Calculated properties

compound; symmetry; system; functional; remark; formation energy [eV/atom]
Sr2HfNbO6; P4/mmm, no. 123; -; DFT (r2SCAN); -; -3.3
In4As3Sb; Cm, no. 8; -; DFT (r2SCAN); -; -0.3
SnSrTa2O6; P4/mmm; -; DFT-PBE; -; -2.5
Cs2TlGaCl6; Fm-3m, no. 225; -; DFT-PBEsol; -; -1.5
TaPtSe4; P2/m, no. 10; -; rVV10; -; -0.4
Co3ZnN; Pm-3m; spins ferromagnetic; DFT-PBE; -; -0.1
PdNiP; P-62m, no. 189; -; DFT-PBEsol; -; -0.5
CaHgAs; P63/mmc, no. 194; -; DFT-PBEsol; -; -0.6
Pd2Co7Sn3; P3m1, no. 156; -; DFT-PBE; doubtful: it includes the strain energy of another functional's geometry; 0.1
Ca2SbCl; P3m1, no. 156; -; DFT (LDA); doubtful: it includes the strain energy of another functional's geometry; -1.6
WVO4; P2/m, no. 10; -; DFT (r2SCAN); doubtful: it includes the strain energy of another functional's geometry; -2.4
HgZn7S6Se2; Cm, no. 8; -; SevenNet-l3i5+D3(BJ) (machine-learned potential); -; -0.7